Task: estimate the r2SCAN+rVV10 result for CsHNaP (space group P3m1).
Answer: effective mass of conduction electrons within the a–b plane 0.33 mₑ and effective mass of electrons along the crystallographic c axis 0.52 mₑ

Q: What does r2SCAN+rVV10 give for HgO₂Ra (space group R3̄m)?
A: The effective mass of conduction electrons within the a–b plane is 0.62 mₑ and the effective mass of electrons along the crystallographic c axis is 0.43 mₑ.

Task: estimate the r2SCAN+rVV10 result for Br₄CaCsK (space group I4mm).
Answer: effective mass of conduction electrons within the a–b plane 0.40 mₑ and effective mass of electrons along the crystallographic c axis 0.42 mₑ

Q: What does DFT (r2SCAN) give for CuF₅K (space group Imma)?
A: The electron effective mass along [010] is 0.32 mₑ, the electron effective mass along [100] is 31 mₑ and the effective mass of electrons along the crystallographic c axis is 32 mₑ.

Q: What does DFT (r2SCAN) give for Al₅CuSe₈ (space group P4̄2m)?
A: The effective mass of conduction electrons within the a–b plane is 0.25 mₑ and the effective mass of electrons along the crystallographic c axis is 0.35 mₑ.

Q: What does r2SCAN+U give for F₆MnRa (space group R3̄m)?
A: The effective mass of conduction electrons within the a–b plane is 3.4 mₑ and the effective mass of electrons along the crystallographic c axis is 4.2 mₑ.

Task: estimate the r2SCAN+rVV10 result for AgCl₄KZn (space group P2₁/m).
Answer: electron effective mass along [100] 0.40 mₑ, electron effective mass along [010] 0.41 mₑ and electron effective mass perpendicular to the ab plane 0.47 mₑ

Task: estimate the r2SCAN+rVV10 result for C12H40As2Mn3N8S8 (space group P-1).
Answer: electron effective mass along [100] 0.49 mₑ, electron effective mass m_e* at 14° to [011̄] 12 mₑ and electron effective mass m_e* at 16° to [011] 33 mₑ

Task: estimate the r2SCAN+rVV10 result for CsDySnBr6 (space group P312).
Answer: effective mass of conduction electrons within the a–b plane 1.3 mₑ and effective mass of electrons along the crystallographic c axis 2.1 mₑ

Task: estimate the r2SCAN+rVV10 result for Rb2Hg2Te2S (space group C2/m).
Answer: electron effective mass along [010] 0.16 mₑ, electron eff. mass (4° off the (100) normal) 0.27 mₑ and effective electron mass at 4° to the c direction 2.8 mₑ

Q: What does DFT (r2SCAN) give for AgO₁₃Sb₅ (space group Cmcm)?
A: The electron effective mass along [010] is 0.28 mₑ, the electron effective mass along [100] is 0.30 mₑ and the effective mass of electrons along the crystallographic c axis is 0.31 mₑ.

Task: estimate the r2SCAN+rVV10 result for ordered Mg₀.₇₅Cd₀.₂₅Cl₂ (space group R3̄m).
Answer: effective mass of conduction electrons within the a–b plane 0.44 mₑ and effective mass of electrons along the crystallographic c axis 0.68 mₑ

Task: estimate the DFT (r2SCAN) result for CeNNaO (space group R3̄m).
Answer: effective mass of conduction electrons within the a–b plane 22 mₑ

Q: What does r2SCAN+rVV10 give for PbDyAgCl6 (space group P-31c)?
A: The effective mass of conduction electrons within the a–b plane is 1.1 mₑ and the effective mass of electrons along the crystallographic c axis is 0.74 mₑ.

Task: estimate the DFT (r2SCAN) result for RbAg(HF2)2 (space group I222).
Answer: electron effective mass along [100] 0.57 mₑ, effective mass of electrons along the crystallographic c axis 0.59 mₑ and electron effective mass along [010] 0.67 mₑ

Q: What does r2SCAN+rVV10 give for BI3 (space group P63/m)?
A: The effective mass of conduction electrons within the a–b plane is 1.7 mₑ and the effective mass of electrons along the crystallographic c axis is 3.7 mₑ.

Q: What does r2SCAN+rVV10 give for Ba₂RbSe₅U (space group Immm)?
A: The electron effective mass along [100] is 3.9 mₑ, the effective mass of electrons along the crystallographic c axis is 5.8 mₑ and the electron effective mass along [010] is 11 mₑ.

Task: estimate the DFT (r2SCAN) result for CaNa₂O₁₂V₄ (space group P4/nbm).
Answer: effective mass of conduction electrons within the a–b plane 29 mₑ

Task: estimate the r2SCAN+rVV10 result for NSSn (space group P2₁/c).
Answer: effective mass of electrons along the crystallographic c axis 0.19 mₑ, electron effective mass along [010] 0.21 mₑ and electron effective mass m* parallel to the reciprocal axis a* 30 mₑ

Task: estimate the r2SCAN+U result for NiO₆TeZr (space group P3̄1c).
Answer: effective mass of conduction electrons within the a–b plane 0.55 mₑ and effective mass of electrons along the crystallographic c axis 0.95 mₑ

Q: What does DFT (r2SCAN) give for K₃NaO₆Se₂ (space group P3̄m1)?
A: The effective mass of conduction electrons within the a–b plane is 1.2 mₑ and the effective mass of electrons along the crystallographic c axis is 1.3 mₑ.

Q: What does DFT (r2SCAN) give for Ba₅Cl₂O₉Ta₂ (space group P6₃/mmc)?
A: The effective mass of conduction electrons within the a–b plane is 0.58 mₑ and the effective mass of electrons along the crystallographic c axis is 1.7 mₑ.

Q: What does r2SCAN+rVV10 give for AgCsK₂S₂ (space group Pnnm)?
A: The electron effective mass along [100] is 0.42 mₑ, the electron effective mass along [010] is 0.61 mₑ and the effective mass of electrons along the crystallographic c axis is 0.86 mₑ.

Task: estimate the DFT (r2SCAN) result for Ag₂Mo₂O₇ (space group P1̄).
Answer: effective mass of electrons at an angle of 39° to the crystallographic a axis 1.5 mₑ, effective electron mass at 41° to the c direction 2.7 mₑ and conduction-band effective mass 7° off the ac-plane normal 8.0 mₑ

Q: What does DFT (r2SCAN) give for Pr6N3S4Cl (space group Pnma)?
A: The electron effective mass along [010] is 0.95 mₑ, the electron effective mass along [100] is 1.9 mₑ and the effective mass of electrons along the crystallographic c axis is 2.5 mₑ.

Q: What does r2SCAN+rVV10 give for Cl₃InNaRb (space group P2₁/m)?
A: The electron effective mass along [010] is 0.71 mₑ, the electron effective mass m* parallel to the reciprocal axis a* is 0.99 mₑ and the effective mass of electrons along the crystallographic c axis is 3.7 mₑ.

Task: estimate the r2SCAN+U result for gamma-FeLiO₂ (space group I4₁/amd).
Answer: effective mass of conduction electrons within the a–b plane 9.9 mₑ and effective mass of electrons along the crystallographic c axis 5.4 mₑ

Task: estimate the r2SCAN+rVV10 result for C₉H₆BrClO (space group P2₁/c).
Answer: electron effective mass m_e* at 2° to [101̄] 1.5 mₑ, electron eff. mass (22° off the (100) normal) 2.4 mₑ and electron effective mass along [010] 9.1 mₑ

Task: estimate the r2SCAN+rVV10 result for TlPuBr5 (space group C2/c).
Answer: effective electron mass at 8° to the c direction 11 mₑ and electron effective mass along [010] 23 mₑ

Task: estimate the r2SCAN+U result for Ba8Fe8O21 (space group P1).
Answer: effective mass of electrons at an angle of 10° to the crystallographic a axis 1.6 mₑ and conduction-band effective mass 13° off the ac-plane normal 8.5 mₑ

Task: estimate the DFT (r2SCAN) result for O₂Si (space group I4/mcm).
Answer: effective mass of conduction electrons within the a–b plane 0.64 mₑ and effective mass of electrons along the crystallographic c axis 0.61 mₑ
When O2Si (amorphous) is measured, the electron mass is 0.5 m_e (film, tunnelling effective mass, thermally grown thin oxide, Fowler-Nordheim tunnelling).

Task: estimate the r2SCAN+rVV10 result for C₁₅H₁₅N₃O₅Zn (space group P1̄).
Answer: m_e* at 4° from b 18 mₑ and effective mass of electrons at an angle of 9° to the crystallographic a axis 27 mₑ